At the rev-vdW-DF2 level, the band of the antisymmetric Si-N stretch of NH bonded to two Si (one mode per cell) at the reacting site after the step N-H* + SiH2I2 → N-SiH2I* + HI on β-Si3N4(0001) with 6.0 NH2/nm² and 6.0 NH/nm² (A_cell = 1.5 nm²) (remark: such values missed their lab check in r2SCAN+rVV10; the product may have lower forms) shows a harmonic vibrational frequency of 962 cm^-1. According to r2SCAN on r2SCAN+rVV10 geometries, an O atom (in C2H5O3Zn; bonded to 2 O) of the adsorbed product of the step O-ZnEt* + O3 → O-Zn(CH2CH2-OOOH)* (earlier: ZnEt2 binds at O-H and loses Et as C2H6) on hydroxyl-terminated wurtzite ZnO(0001) with bridging OH at a surface density of 5.6 nm⁻² (surface coverage 0.92 nm⁻²) (remark: the slab has an unscreened polarization field; the product may have lower forms; less sure, as electrons probably drifted into a level that the hole pulls down) has a Bader charge on O in the core-hole state, including the charge of the hole of -0.07 e and an extra electrons in the adsorbate's Bader volumes with the core hole relative to the ground state (overestimate of charge transfer) of 0.35.